{"compound": "rhombohedral KPF₆(112̄0) slab", "space_group": "No. 148", "system": "7.3 Å film", "method": "GAM", "E_vac − E_CBM [eV]": 1.66}
{"compound": "La6NiSn2", "space_group": "Fm-3m", "system": "(111) surface, 17.6 Å film", "method": "DFT-HSE06", "remark": "doubtful: it includes the strain energy of another functional's geometry", "surface formation energy [J m-2]": 0.64}
{"compound": "orthorhombic CrMnFeNi₅", "space_group": "No. 71", "method": "TM", "remark": "doubtful", "magnetization M [Bohr magnetons per atom]": 0.73}
{"compound": "cubic Cs₂PoAt₆(111) slab", "space_group": "No. 225", "system": "13.8 Å film", "method": "HISS", "calculated lowest direct band-gap energy E_dir [eV]": 2.091}
{"compound": "hexagonal YPd₂Si", "space_group": "No. 194", "method": "PET-MAD-S 1.6 (machine-learned potential)", "minimum optical phonon frequency ω_min at the Γ point (imaginary modes negative) [1/cm]": 78.45}
{"compound": "tetragonal Li₆S₂Se(101) slab", "space_group": "No. 139", "system": "15.8 Å film", "method": "MGGAC", "E_vac − E_CBM [eV]": 1.24}
{"compound": "monoclinic CaScAuTe₃(001) slab", "space_group": "No. 11", "system": "9.6 Å film", "method": "DFT-PBEsol", "surface formation energy [J m-2]": 0.27}
{"compound": "orthorhombic Pb₄Sn₂S₂TeSe₃", "space_group": "No. 38", "method": "DFT-PBEsol", "remark": "doubtful: the gap is so narrow that the bands may be inverted", "CBM effective mass [m_0]": 0.30}
{"compound": "rhombohedral Ru₂IrCo₄(112̄0) slab", "space_group": "No. 160", "system": "5.2 Å film", "method": "DFT-PBEsol", "mean distance to the closest neighbouring atom [Å]": 2.377, "slab thickness d between the centres of the outermost atoms [Å]": 3.797, "shortest interatomic distance d_min [Å]": 2.307}
{"compound": "triclinic In₈N₄P₂SbAs", "space_group": "No. 1", "method": "DFT (LDA)", "density of states N(E) averaged over approximately EF ± 0.4 eV [states/eV per atom]": 0.187}
{"compound": "AgNiSO4F", "space_group": "P-1", "system": "neutral Ni vacancy (site 1 of 2), 32-atom cell, from the pure elements", "method": "DFT-r2SCAN", "ΔEf [eV]": 4.15}
{"compound": "trigonal BaSrPt₂Ga₂", "space_group": "No. 164", "method": "DFT-HSE06", "density of states N(E) averaged over approximately EF ± 0.4 eV [states/eV per atom]": 0.539}
{"compound": "TiNb2", "space_group": "I4/mmm", "system": "(001) surface, 9.6 Å film", "method": "DFT-HSE06", "remark": "doubtful: it includes the strain energy of another functional's geometry", "surface formation energy [J m-2]": 2.48}
{"compound": "hexagonal PdAu₃Cu₂In₃", "space_group": "No. 189", "method": "DFT-r2SCAN", "unit-cell parameter a [Å]": 7.627, "unit-cell edge length c [Å]": 3.084, "ρ_calc [g/cm3]": 12.49, "mean distance to the closest neighbouring atom [Å]": 2.746, "shortest interatomic distance d_min [Å]": 2.710}
{"compound": "tetragonal Sc₂Sb(101) slab", "space_group": "No. 129", "system": "7.3 Å film", "method": "HISS+SOC", "ionization energy [eV]": 2.41}
{"compound": "monoclinic AgCrTiS₄", "space_group": "No. 10", "method": "PBEsol+DMFT", "maximum PM-phase persistent d-shell moment [μB]": 2.942, "maximum equal-time d-shell moment [μB]": 3.200}
{"compound": "Y2Pd6B", "space_group": "R-3m", "system": "(0001) surface, 18.5 Å film", "method": "DFT-HSE06", "calculated VBM–CBM gap [eV]": 0.00}
{"compound": "rhombohedral Sr₂FeAuO₆", "space_group": "No. 148", "system": "point defect La_Sr, 1 in 6", "method": "optPBE-vdW", "remark": "not the ground state; doubtful: the moment doesn't fit the electron count, so bands are partly filled on this k-mesh", "net μ_spin per cell [μB]": 12.61, "highest spin moment of any atom [μB]": 3.329}
{"compound": "MgCdZn₄O₆", "system": "thin film exposing the (100) face, about 13 Å thick ({001} on the underlying tetragonal axes), with Sn for the outermost Zn", "method": "DFT-HSE06", "E_vac − E_CBM [eV]": 3.61}
{"compound": "rhombohedral LaYBiTe(112̄0) slab", "space_group": "No. 160", "system": "4.5 Å film", "method": "DFT-r2SCAN", "mean distance to the closest neighbouring atom [Å]": 3.023, "slab thickness d between the centres of the outermost atoms [Å]": 2.923, "shortest interatomic distance d_min [Å]": 2.971}
{"compound": "tetragonal Pd₂AuZn", "space_group": "No. 123", "method": "DFT-HSE06", "compression modulus [GPa]": 150}
{"compound": "tetragonal HfRh₂Al₅(100) slab", "space_group": "No. 139", "system": "10.1 Å film", "method": "optPBE-vdW", "calculated VBM–CBM gap [eV]": 0.00}
{"compound": "PtPdTe2Se2", "space_group": "P21/c", "system": "(010) surface, 16.3 Å film", "method": "rSCAN", "work function [eV]": 5.07}
{"compound": "cubic Rb₂ReCl₆", "space_group": "No. 225", "method": "DFT-PBEsol", "remark": "not the ground state", "mean atomic volume [Å³/atom]": 27.3}